r2SCAN predicts that Al5Mn2Zr in I4/mmm, #139 has a density of 4.550 g/cm³, a mean distance to the nearest neighbour of 2.627 Å, a lattice constant a of 3.967 Å, a lattice constant c of 15.59 Å and a mean distance from the Zr site to its 12 nearest neighbours of 2.890 Å.

r2SCAN gives Bi4CaCs4Mg2Sr in C2, #5 a volume of 43.3 Å³ per atom.

SOGGA gives BCdH5 in C2/c, #15 a volume of 9.5 Å³ per atom.

PBEsol gives Cd4Fe5Mn in P4/mmm, #123 (remark: doubtful) a bulk modulus of 137 GPa.